## CdHg2ZnS4 (space group P3m1), (11-20) surface, 10.1 Å film
r²SCAN+rVV10 results
remark: doubtful: it includes the strain energy of another functional's geometry
surface energy per unit area: 0.4 J m⁻²

## Cu2La3Ni7 (space group No. 12), (100) face, 12.3 Å film
HISS results
remark: doubtful: it includes the strain energy of another functional's geometry
surface energy per unit area: 1.3 J m⁻²

## Ge2Nb2Ti (space group No. 127), (100) face, 13.5 Å film
DFT (PBEsol) results
surface energy per unit area: 2.6 J m⁻²

## Mo3NbV (space group No. 63), (110) face, 8.5 Å film
SG4 results
remark: doubtful: it includes the strain energy of another functional's geometry
surface energy per unit area: 3.3 J m⁻²

## RhGa3 (space group P42/mnm), (100) surface, 16.2 Å film
hybrid DFT (HSE06) results
remark: doubtful: it includes the strain energy of another functional's geometry
surface energy per unit area: 1.5 J m⁻²

## Ca2LaMg3 (space group No. 123), (101) face, 11.1 Å film
MACE-MPA-0 (machine-learned potential) results
surface energy per unit area: 0.7 J m⁻²

## Hf3NbCN2 (space group Imm2), (010) surface, 11.3 Å film
GAM results
remark: doubtful: it includes the strain energy of another functional's geometry
surface energy per unit area: 1.3 J m⁻²

## RhPdAgIn (space group F-43m), (110) surface, 6.7 Å film
r²SCAN-L results
remark: doubtful: it includes the strain energy of another functional's geometry
surface energy per unit area: 1.3 J m⁻²

## BaMgO2 (space group No. 129), (100) face, 9.8 Å film
OFR2 results
surface energy per unit area: 1.0 J m⁻²

## AgCuAl3 (space group I4mm), (110) surface, 4.0 Å film
DFT (PBEsol) results
surface energy per unit area: 1.3 J m⁻²

## Ag2Au4Pd5 (space group No. 2), (010) face, 9.6 Å film
hybrid DFT (HSE06) results
remark: doubtful: it includes the strain energy of another functional's geometry
surface energy per unit area: 1.3 J m⁻²

## MoTa3 (space group No. 71), (010) face, 6.9 Å film
hybrid DFT (HSE06) results
remark: doubtful: it includes the strain energy of another functional's geometry
surface energy per unit area: 2.9 J m⁻²